First-principles data

compound; symmetry; system; functional; remark; calculated bandgap of the fault-free crystal [eV]
InAs; F-43m; shifted antiphase boundary on (110), after sliding sideways from the ideal structure, repeated every 30 Å; HSE06 on r2SCAN geometries; not checked against measurements; 0.345
ZnS; F4̄3m, #216; ISF lying in the (111) plane, biaxially compressed by 2% in the plane, recurring with a period of 44 Å; HSE06 on r2SCAN geometries; not checked against measurements; 3.410
C; Fd3̄m, #227; coherent (111) twin boundary, 2% in-plane biaxial tension (strain), periodic images 35 Å apart; HSE06 on r2SCAN geometries; not checked against measurements; 5.177
BAs; F-43m; coherent twin boundary on (111), a rotation twin, under 3% tensile strain along the plane's normal, counting the work against that constant stress, repeated every 34 Å; r²SCAN; not checked against measurements; 1.311
SiC; P63mc; single Shockley stacking fault (3,1) on (0001), 4H polytype, Zhdanov numbers counted towards the Si face, under 2% compressive biaxial strain in the plane, repeated every 51 Å; r²SCAN; not checked against measurements; 2.449
BeO; P6₃mc, #186; IDB* configuration of the (101̄0) inversion domain boundary, 2% in-plane biaxial tension (strain), periodic images 30 Å apart; TASK on r2SCAN geometries; not checked against measurements; 9.498
InP; F4̄3m, #216; hexagonal stacking inclusion, four layers thick, on (111), for the pair of interfaces, repeat distance 55 Å; HSE06 on r2SCAN geometries; not checked against measurements; 1.350
CdTe; F4̄3m, #216; three-layer (111) twin lamella, for the pair of interfaces, repeat distance 57 Å; HSE06 on r2SCAN geometries; not checked against measurements; 1.512